DFT results

We ran r2SCAN+SOC on a trigonal WMoRu₆(101̄0) slab (P3̄m1, no. 164) (9.4 Å film) and found that its density of states within about 0.2 eV of the Fermi level is 0.874 states/eV per atom. When a tetragonal BaPt₂Zn₂(100) slab (I4/mmm, no. 139) (10.8 Å film) is calculated with PBEsol (remark: doubtful), the density of states within about 0.2 eV of the Fermi level is 0.351 states/eV per atom. We ran LDA on TiNiGeSi (Pmn21) and found that its density of states within about 0.2 eV of the Fermi level is 0.324 states/eV per atom. When tetragonal TaWMo₂ (P4/mmm, no. 123) is calculated with HSE06, the density of states within about 0.2 eV of the Fermi level is 0.377 states/eV per atom and the mean Fermi velocity is 8.023 10⁵ m/s. When an orthorhombic LuAlSi(100) slab (Cmcm, no. 63) (7.9 Å film) is calculated with r²SCAN (remark: doubtful), the density of states within about 0.2 eV of the Fermi level is 0.436 states/eV per atom. We ran r2SCAN+rVV10 on a tetragonal Ta₃Nb₄Mn(110) slab (P4/mmm, no. 123) (11.3 Å film) and found that its density of states within about 0.2 eV of the Fermi level is 1.100 states/eV per atom. When a cubic ReAl₁₂(001) slab (Im3̄, no. 204) (3.7 Å film) is calculated with HSE06, the density of states within about 0.2 eV of the Fermi level is 0.419 states/eV per atom. We ran TM on tetragonal SrHfPd₂ (P4/mmm, no. 123) and found that its density of states within about 0.2 eV of the Fermi level is 0.616 states/eV per atom and its mean Fermi velocity is 4.541 10⁵ m/s.